DFT results

[DFT (r2SCAN)] Co3Al2Si (cobalt aluminum silicide) (P4/mmm), (100) face, terminated by a half-occupied layer of Al2Si, with 3 Co beneath: Al surface-atom displacement along the outward normal, referenced to the slab center = -0.14 Å, Si surface-atom displacement along the outward normal, referenced to the slab center = -0.29 Å